Calculated properties

We ran HSE06 on r2SCAN geometries on interstitial C at the perfect 60° dislocation in Si [Fd-3m] (Burgers vector 1/2⟨110⟩, line along ⟨110⟩, glide plane (111), core structure: glide set, with a 5/7 ring and its core atoms paired along the line, one defect per 15.4 Å of line) (remark: the same calculation in r2SCAN missed its lab check) and found that its dislocation binding energy for a Fermi level 0.23 eV above the valence band maximum, positive if attractive is 1.85 eV and its dislocation binding energy for a Fermi level 0.73 eV above the valence band maximum, positive if attractive is 1.94 eV.